orthorhombic PtErGe (Pnma, #62) by DFT (r2SCAN) => reflectivity (450 nm) 39 %, reflectivity (550 nm) 44 %, reflectivity (633 nm) 43 %, reflectivity (650 nm) 43 %
tetragonal Ni12TaSi3 (P4/mmm, #123) by DFT (r2SCAN) => reflectivity (450 nm) 56 %, reflectivity (550 nm) 63 %, reflectivity (633 nm) 67 %, reflectivity (650 nm) 66 %
Sc3IrZn8 (R3m) by DFT (r2SCAN) => reflectivity (450 nm) 47 %, reflectivity (550 nm) 50 %, reflectivity (633 nm) 53 %, reflectivity (650 nm) 52 %
tetragonal ordered SrIn2.5Ga1.5 (P-4m2, #115) by DFT (r2SCAN) => reflectivity (450 nm) 64 %, reflectivity (550 nm) 59 %, reflectivity (633 nm) 60 %, reflectivity (650 nm) 60 %